{"compound": "m-HfO2(-111) surface, modified from bare by replacing O with 2 Cl (3.1 nm⁻²)", "system": "recoil ejection of Hf from the surface, outward normal kick, Hf site with 4 Hf-O and 2 Hf-Cl bonds to the surface, 2.33 Å down from the uppermost atom, 1.31 nm² surface cell at 0 K", "method": "r²SCAN molecular dynamics", "remark": "not checked against measurements; may be off, as the trajectory didn't conserve energy well; it probably has to squeeze past another atom; from the kinematics of one elastic head-on hit from behind, so not a sputtering threshold", "minimum incident He ion energy to reach the recoil threshold [eV]": 252, "minimum incident Ne ion energy to reach the recoil threshold [eV]": 59.2, "minimum incident Ar ion energy to reach the recoil threshold [eV]": 36.2, "minimum incident Kr ion energy to reach the recoil threshold [eV]": 24.8, "minimum incident Xe ion energy to reach the recoil threshold [eV]": 22.1, "lowest primary electron energy able to impart the threshold recoil [keV]": 923}
{"compound": "hydroxylated α-Al2O3(0001) surface with 15.3 bridging OH groups per nm²", "system": "surface O atom (bonded to H and 2 Al, and to La of the adsorbate; donating 2 H bonds to O; 0.1 Å above the adsorbate-free surface's top heavy atom) beside intact adsorbed LaCp3, coverage 0.73 × 10¹⁴ cm⁻²", "method": "r²SCAN+rVV10", "internuclear distance of the oxygen-hydrogen bond [Å]": 0.98, "d_min(O–Al) [Å]": 1.86, "longest O–Al bond [Å]": 2.05, "O–La bond length to the adsorbate [Å]": 3.05, "shortest donated H···O hydrogen-bond length [Å]": 2.10}
{"compound": "α-quartz SiO2", "space_group": "P3221", "system": "N on O's site next to interstitial F, net spin 0 μB at charge 0 and 1 μB at charge -1", "method": "HSE06 hybrid DFT", "remark": "a lower electronic state was found; such values missed their lab check", "Franck–Condon shift dFC in charge state 0, from the geometry of charge state -1 [eV]": 3.64}
{"compound": "Al2SbAs", "space_group": "#115", "system": "O substituting for Sb, alloy with an ordered atomic arrangement", "method": "r²SCAN+rVV10", "QTAIM charge of the O atom with the defect in the +1 charge state [e]": -1.71, "QTAIM charge of the O atom with the defect in the -1 charge state [e]": -1.73}
{"compound": "rutile SnO2", "space_group": "P42/mnm", "system": "Al on Sn's site next to Nb on Sn's site, in its lowest form at each charge", "method": "DD-r²SCAN", "remark": "not checked against measurements", "Ω_rel at q = 0 [Å^3]": -9.3, "slope of the defect formation energy versus biaxial strain in the (001) plane (tensile positive) for charge state 0 [meV/%]": 108, "formation energy change per unit tensile strain under [100] uniaxial stress, defect charge 0 [meV/%]": 21}
{"compound": "Si2H6_ads → 2 SiH3_ads on Ru(0001) (initial acac coverage 2.5 nm⁻²)", "system": "1.59 nm² cell, acac: acetylacetonate", "method": "rev-vdW-DF2", "remark": "this method missed its lab check on clean surfaces' barriers", "reverse activation energy relative to the separately adsorbed products [eV]": 0.86}
{"compound": "Al(dmap)(CH3)2* → Al(CH3)2* + dmap* step on the aluminum-terminated NiAl(100) surface", "system": "dmap: 1-dimethylamino-2-propoxide", "method": "harmonic transition-state theory on rev-vdW-DF2", "remark": "this method missed its lab check on barriers", "log10 of the forward rate constant in s⁻¹ at 200 °C": 9.1, "log10 of the forward rate constant in s⁻¹ at 300 °C": 9.8, "log10 of the forward rate constant in s⁻¹ at 400 °C": 10.4, "log10 of the reverse rate constant in s⁻¹ at 300 °C, per site at unit coverages": 7.3, "base-10 logarithm of the reactive sticking coefficient at 300 °C": 0.0}
{"compound": "4H-SiC", "system": "Os substituting for Si, 4H polytype, charge -1, spin 1/2, on the hexagonal site of Si, about Cs symmetry, nucleus: Si with 4 C at 1.88 to 1.90 Å, 3.09 Å from the atom with the most spin, mean of 2 alike", "method": "PBEsol on HSE06 geometries", "remark": "the isotropic part lacks core polarization", "isotropic HFCC of ²⁹Si [MHz]": -10.5, "silicon-29 dipolar hyperfine coupling constant (A∥ − A_iso)/2 [MHz]": -0.82}
{"compound": "ZB InP", "system": "Bi substituting for In, total magnetization (μB): 1 for q = +1, 0 for q = 0", "method": "HISS", "remark": "such barriers missed their lab check, and real ones can be far lower", "Eb,n (classical, CC diagram, q = +1 before capture) [eV]": 0.49, "nonradiative electron capture barrier in the Marcus approximation, charge state +1 before capture [eV]": 0.56, "classical barrier to hole trapping by the defect in charge state 0, from configuration-coordinate curves [eV]": 1.25, "non-radiative hole-capture barrier by Marcus theory, starting from charge state 0 [eV]": 0.93}
{"compound": "gaseous Zr(NMe2)3(SMe)", "system": "name: tris(dimethylamido)(methanethiolato)zirconium", "method": "binary-encounter-Bethe (BEB) theory on Hartree-Fock orbitals with an ωB97M-V threshold", "remark": "not checked against measurements", "Maxwell-averaged electron ionisation rate coefficient ⟨σv⟩ at Te = 2 eV [m³/s]": 1.3e-15, "Maxwell-averaged electron ionisation rate coefficient ⟨σv⟩ at Te = 3 eV [m³/s]": 8.6e-15, "Maxwell-averaged electron ionisation rate coefficient ⟨σv⟩ at Te = 5 eV [m³/s]": 4.9e-14, "Maxwell-averaged electron ionisation rate coefficient ⟨σv⟩ at Te = 10 eV [m³/s]": 2.4e-13}
{"compound": "diamond cubic Si", "space_group": "#227", "system": "In–Ni defect pair (In_{Si}–Ni_{i}), total spin moment of 1 μB in the 0 charge state and 0 μB in the -1 charge state, with a metastable structure in the -1 charge state", "method": "HISS", "remark": "this method missed its lab check", "acceptor ionization energy (−/0) [eV]": 1.04, "transition level ε(−/0) measured down from the CBM [eV]": 0.38}
{"compound": "amorphous In-Ga-Zn oxide (In:Ga:Zn = 1:1:2)", "system": "Zn atom (bonded to 4 O; to 5 O without the defect; 2.70 Å from the defect) at an O vacancy holding one H (charge +1; as H on metal; the missing O was bonded to 2 In and 2 Zn; nearest metals Zn at 1.7 Å, In at 2.2 Å, In at 2.5 Å, Zn at 2.7 Å and Ga at 3.2 Å)", "method": "HSE06 on r²SCAN geometries", "remark": "such values missed their lab check; a learned potential made the glass", "nuclear quadrupole coupling constant C_Q of ⁶⁷Zn [MHz]": 19.9}